Calculated properties

compound	space group	functional	magnetization M [μB/atom]
Nb<sub>5</sub>W	P2/m	DFT (r2SCAN)	0.00
GaOCl	Pca21	r²SCAN+rVV10	0.00
Ba<sub>2</sub>Ru<sub>2</sub>AuB<sub>2</sub>	I4/mmm	DFT-PBEsol	0.00
half-Heusler TiPtSn	-	DFT (r2SCAN)	0.00
CuAl<sub>2</sub>SbSe<sub>2</sub>	Cmc2<sub>1</sub>	DFT (r2SCAN)	0.00
Cs<sub>2</sub>VSbO<sub>6</sub>	P2<sub>1</sub>/m	DFT (r2SCAN)	0.00
Rb2Ga2Sb2O7	P-3m1	DFT (r2SCAN)	0.00
NaTlTe2	I4/mcm	r²SCAN+rVV10	0.00
Hg2CdO2(SO4)	P-1	r²SCAN+rVV10	0.00
CsCaI<sub>3</sub>	Cmcm	r²SCAN+rVV10	0.00
Na<sub>3</sub>Mg<sub>3</sub>CuPb<sub>2</sub>	P-62m	DFT (r2SCAN)	0.00
Cs2RbCl3F12	C2/m	hybrid DFT (HSE06)	0.00
LuCo<sub>3</sub>O<sub>6</sub>	C2/m	DFT (r2SCAN)	0.00
NaZrRuH<sub>6</sub>	F-43m	DFT (r2SCAN)	0.09
LiZnAs	P4/nmm	DFT (r2SCAN)	0.00
LaPt<sub>2</sub>Cd<sub>2</sub>	I4/mmm	DFT (r2SCAN)	0.00
Ruddlesden–Popper Sr<sub>3</sub>Ti<sub>2</sub>O<sub>7</sub>	I4/mmm	DFT (r2SCAN)	0.00
Na<sub>2</sub>PtS<sub>2</sub>	C2/m	r²SCAN+rVV10	0.00
Br	Cmcm	rev-vdW-DF2	0.00
CsIr<sub>2</sub>P<sub>2</sub>	I4/mmm	DFT (r2SCAN)	0.00
VGeSb	P4/nmm	DFT (r2SCAN)	0.00
CaCuAs	P6<sub>3</sub>/mmc	r²SCAN+rVV10	0.00
wurtzite MnO	-	r²SCAN+U	0.00
KScSe<sub>2</sub>	R-3m	r²SCAN+rVV10	0.00